Simulation summary

Within r²SCAN on HSE06 geometries, C on O's site next to Sr on Zr's site in monoclinic ZrO2 (P21/c) (charge +1, spin 1/2, on the O site with 3 Zr at a mean 2.09 Å, about C1 symmetry, nucleus: Zr with 7 O at 2.02 to 2.42 Å and 1 C at 2.77 Å, 2.77 Å from the atom with the most spin) (remark: this charge is never the stable one; the isotropic part is numerically unsure by about 3 MHz; the isotropic part lacks core polarization; in a test radical the isotropic part was over 25% off the all-electron value) is found to have an isotropic ⁹¹Zr HFCC of 6.72 MHz.